DFT results

Compound, Space group, Method, Remark, Harmonic average of the effective mass of holes over crystal directions [m0]
tetragonal Sr2KSbO, P4/mmm, TASK, -, 0.396
La2ZnPdO6, R-3, r²SCAN+rVV10, -, 2.355
cubic BiBaK, F-43m, GGA-PBEsol, doubtful, 0.982
rhombohedral BiZn3Ca3P2H3, R3, r²SCAN+SOC, -, 0.336
trigonal ThAg2Br6, P-31m, optB88-vdW, doubtful, 1.246
tetragonal ordered Sn0.5Si0.5S2, I-4, TASK, -, 0.979
trigonal Ga2BP3, P3m1, LMBJ, -, 0.303
monoclinic InTlNa2I4, P2/m, r2SCAN meta-GGA, -, 0.693
rhombohedral PbCu2GeCl6, R-3, EV93, doubtful, 3.197
triclinic ordered Zn0.5Cd0.5N6, P1, r2SCAN meta-GGA, doubtful, 3.048
orthorhombic ordered AlP0.8Sb0.2, Imm2, rev-vdW-DF2, -, 0.348
monoclinic HfH2SeS, C2/m, r²SCAN+D3(BJ), doubtful, 0.312
orthorhombic Al3B2As5, Imm2, DFT-LDA, -, 0.234
monoclinic BiIn2SbS2, Cm, r²SCAN+D3(BJ), -, 0.553
SiBiSe3, P-31m, TASK, -, 0.830
triclinic PtSe6Br2, P-1, r²SCAN+rVV10, -, 0.849